compound; space group; functional; result
Fe₂GeO₄; I4₁/a; r²SCAN+U shifted to the HSE06 gap; "RI (long-wavelength limit) 2.02; high-frequency dielectric constant 4.08; index of refraction at 589 nm 2.08; direct absorption onset at α = 1 μm⁻¹ 3.26 eV; theoretical absorption onset relative to the band gap 1.12 eV; direct absorption onset at α = 10 μm⁻¹ 4.06 eV"
F₅PdSr; C2/c; r²SCAN shifted to the HSE06 gap; "RI (long-wavelength limit) 1.76; high-frequency dielectric constant 3.10; index of refraction at 589 nm 1.92; Δn(λ → ∞) 0.492; optical birefringence at 589 nm 0.825; direct absorption onset at α = 1 μm⁻¹ 3.07 eV"
BiCu₂LaO₂S₂; P4mm; r²SCAN shifted to the HSE06 gap; "RI (long-wavelength limit) 2.80; high-frequency dielectric constant 7.81; index of refraction at 589 nm 3.03; Δn(λ → ∞) 0.115; optical birefringence at 589 nm 0.042; direct absorption onset at α = 1 μm⁻¹ 1.46 eV"
H₆LiRb₂Rh; P3̄m1; r²SCAN shifted to the HSE06 gap; "RI (long-wavelength limit) 1.76; high-frequency dielectric constant 3.11; index of refraction at 589 nm 1.81; Δn(λ → ∞) 0.050; optical birefringence at 589 nm 0.060; Abbe coefficient 25"
Ni3(AsO4)2; P-1; r²SCAN+U shifted to the HSE06 gap; "RI (long-wavelength limit) 1.94; high-frequency dielectric constant 3.75; index of refraction at 589 nm 1.97; Δn(λ → ∞) 0.091; optical birefringence at 589 nm 0.092; Abbe coefficient 34"
Br₆CsTiTl; P312; r²SCAN+rVV10 shifted to the HSE06 gap; "RI (long-wavelength limit) 2.03; high-frequency dielectric constant 4.14; index of refraction at 589 nm 2.41; Δn(λ → ∞) 0.162; optical birefringence at 589 nm 0.486; direct absorption onset at α = 1 μm⁻¹ 2.43 eV"
C₇H₉FN₂O₂; P1̄; r²SCAN+rVV10 shifted to the HSE06 gap; "RI (long-wavelength limit) 1.68; high-frequency dielectric constant 2.83; index of refraction at 589 nm 1.72; Δn(λ → ∞) 0.355; optical birefringence at 589 nm 0.404; Abbe coefficient 26"
BaF₁₂P₂; P4̄m2; r²SCAN+rVV10 shifted to the HSE06 gap; "RI (long-wavelength limit) 1.37; high-frequency dielectric constant 1.87; index of refraction at 589 nm 1.37; Δn(λ → ∞) 0.001; optical birefringence at 589 nm 0.002; Abbe coefficient 130"